At the GGA-PBEsol level, an Ir monomer on Ru(0001) (no reaction with the surface) (remark: the same calculation in r2SCAN+rVV10 missed its lab check) shows an energy released on adsorbing a free atom from vacuum (positive if exothermic) of 6.87 eV.

At the GGA-PBEsol level, a single W adatom on bare bixbyite In2O3(111) (including reactions with the surface) (remark: the same calculation in r2SCAN+rVV10 missed its lab check; it reacts with the surface, and a lower structure may well be missing) shows an energy released on adsorbing a free atom from vacuum (positive if exothermic) of 8.53 eV.

At the HSE06+D3(BJ)//r2SCAN+rVV10 level, a single Au atom adsorbed on bare Si(100) in the p(2×2) asymmetric-dimer reconstruction (no reaction with the surface) (remark: the same calculation in r2SCAN+rVV10 missed its lab check; may include a change of the surface itself; the program warned about an electronic state) shows an energy released on adsorbing a free atom from vacuum (positive if exothermic) of 3.39 eV.

At the r2SCAN+rVV10 level, an isolated Ir atom on TiN(111) capped with a complete layer of O on the lattice sites of the next N layer (no reaction with the surface) (remark: this method missed its lab check; rests on an intact structure that is metastable against reacting with the surface; an idealized termination) shows an energy released on adsorbing a free atom from vacuum (positive if exothermic) of 1.63 eV.

At the r2SCAN+rVV10 level, a Sb monomer on Ta(110) (no reaction with the surface) (remark: this method missed its lab check) shows an energy released on adsorbing a free atom from vacuum (positive if exothermic) of 4.73 eV.

At the RPBE level, a single Au adatom on θ-TaN(0001), with a full layer of NH in the places of the next N (no reaction with the surface) (remark: the same calculation in r2SCAN+rVV10 missed its lab check; an idealized termination) shows an energy released on adsorbing a free atom from vacuum (positive if exothermic) of 0.77 eV.

According to GGA-PBEsol, a single Co adatom on 4H-SiC(0001), with one H on each top Si atom (including reactions with the surface) (remark: the same calculation in r2SCAN+rVV10 missed its lab check; it reacts with the surface, and a lower structure may well be missing) has an energy released on adsorbing a free atom from vacuum (positive if exothermic) of 3.66 eV.

At the RPBE level, a Rh monomer on Ag(111) (no reaction with the surface) (remark: the same calculation in r2SCAN+rVV10 missed its lab check) shows an energy released on adsorbing a free atom from vacuum (positive if exothermic) of 2.25 eV.